{"compound": "SrTiSb2", "space_group": "R-3m, rhombohedral", "method": "DFT-PBEsol", "remark": "without LO-TO splitting", "maximum zone-center phonon frequency (no LO-TO splitting) [1/cm]": 215}
{"compound": "V2Mo5", "space_group": "C2/m, monoclinic", "method": "DFT-PBEsol", "remark": "without LO-TO splitting", "maximum zone-center phonon frequency (no LO-TO splitting) [1/cm]": 302}
{"compound": "In8GaBi2", "space_group": "Immm, orthorhombic", "method": "DFT-PBEsol", "remark": "without LO-TO splitting", "maximum zone-center phonon frequency (no LO-TO splitting) [1/cm]": 117}
{"compound": "Pb4SnTe5", "space_group": "I4/mmm, tetragonal", "method": "MACE-MPA-0 (machine-learned potential)", "remark": "without LO-TO splitting", "maximum zone-center phonon frequency (no LO-TO splitting) [1/cm]": 130}
{"compound": "AgHg2AlSe4", "space_group": "I-42m, tetragonal", "method": "DFT-PBEsol", "remark": "without LO-TO splitting", "maximum zone-center phonon frequency (no LO-TO splitting) [1/cm]": 335}
{"compound": "Ti4NiAl7", "space_group": "Immm, orthorhombic", "method": "EAM (force field)", "remark": "without LO-TO splitting", "maximum zone-center phonon frequency (no LO-TO splitting) [1/cm]": 302}
{"compound": "VTe2H", "space_group": "R3m", "method": "PET-OMat-S+D3(BJ) (machine-learned potential)", "remark": "without LO-TO splitting", "maximum zone-center phonon frequency (no LO-TO splitting) [1/cm]": 844}
{"compound": "Pt5Ag", "space_group": "Cmmm, orthorhombic", "method": "EAM (force field)", "remark": "without LO-TO splitting", "maximum zone-center phonon frequency (no LO-TO splitting) [1/cm]": 183}
{"compound": "FeAsO4", "space_group": "Pmn21", "method": "DFT-PBEsol", "remark": "not the ground state; without LO-TO splitting", "maximum zone-center phonon frequency (no LO-TO splitting) [1/cm]": 810}
{"compound": "Rh4Ni3Ge", "space_group": "I4/mmm, tetragonal", "method": "DFT-r2SCAN", "remark": "doubtful; without LO-TO splitting", "maximum zone-center phonon frequency (no LO-TO splitting) [1/cm]": 247}
{"compound": "MgCd3STe3", "space_group": "R3m, rhombohedral", "method": "DFT-PBEsol", "remark": "without LO-TO splitting", "maximum zone-center phonon frequency (no LO-TO splitting) [1/cm]": 281}
{"compound": "La2PdCuGe2", "space_group": "P-6m2, hexagonal", "method": "DFT-PBEsol", "remark": "without LO-TO splitting", "maximum zone-center phonon frequency (no LO-TO splitting) [1/cm]": 233}